Simulation summary

[r2SCAN] Ge5Se7 (C2/m), +3% uniaxial strain along [100], other dimensions held: total energy per atom referenced to zero strain = 2.761 meV/atom, stress along the uniaxial loading direction (positive for tension) = 1.289 GPa
[N12-SX] ordered GeSe0.5Te0.5, freestanding sheet, under an in-plane biaxial strain of +1.5% (remark: doubtful: it relaxed to a cell whose proportions differ from the given one's by over 8%): E_vac − E_CBM = 3.17 eV
[HISS] Ba2Li6In (P-3m1), -3% uniaxial strain along [0001]: average volume per atom = 29.5 A^3/atom
[MACE-MPA-0 (machine-learned potential)] Ge2CdS2Te (P-3m1): average volume per atom = 22.8 A^3/atom
[PET-OMat-S (machine-learned potential)] Cu3AgGe2S4Se2 (P1): bulk elastic modulus = 63 GPa
[PBEsol] HgReF6 (R-3, #148): enthalpy of formation = -1.84 eV atom⁻¹
[HSE06+D3] C2H5N11O2 (P-1, #2): calculated E_g^dir = 3.373 eV
[MACE-MPA-0 (machine-learned potential)] Sc4ZrAg (P4/mmm, #123): Voigt–Reuss–Hill shear modulus = 30.07 GPa, aggregate Young's modulus Y (VRH) = 75.69 GPa, C11 = 103.7 GPa, C12 = 12.86 GPa, C13 = 42.40 GPa, C33 = 68.30 GPa
[HSE06] Pd2Ge (P4/nmm, #129) (remark: doubtful: it includes the strain energy of another functional's geometry): ΔE relative to P-62m = 63.53 meV/atom
[r2SCAN] TaRuCoGa (P-43m, #215): density of states within about 0.4 eV of the Fermi energy = 0.257 states/eV per atom, near-E_F spin polarization = 89.11 %, maximum site-projected spin moment = 1.188 μ_B
[PET-OMat-S (machine-learned potential)] Ag7Cu (R-3m, #166): Voigt–Reuss–Hill shear modulus = 22.11 GPa, aggregate Young's modulus Y (VRH) = 61.32 GPa, C11 = 130.5 GPa, C12 = 75.20 GPa, C13 = 65.58 GPa, C33 = 137.1 GPa
[PBEsol] ordered BaGeAs0.5P1.5 (C2, #5): average volume per atom = 25.9 A^3/atom
[r2SCAN+rVV10] HfZrTiSnS8 (P2/m, #10): enthalpy of formation = -1.43 eV atom⁻¹
[PBEsol] SrCu2O3 (Pmmn, #59), (010) in-plane biaxial strain of +1.6%, no out-of-plane cell relaxation: ⟨d_NN⟩ = 2.010 angstrom, shortest O–neighbor distance in the first coordination shell = 1.884 angstrom, first-shell O bond distance (max.) = 1.993 angstrom
[PET-OMat-S (machine-learned potential)] BaPbSn2O6 (Amm2, #38), -1% (001) biaxial strain: total energy per atom referenced to zero strain = 2.000 meV/atom, avg. in-plane stress (+ = tension) = -2.078 GPa
[optB86b-vdW] Co2PdGeSi2 (P4/mmm, #123), at 12 gigapascals: calculated electronic band gap = 0.00 eV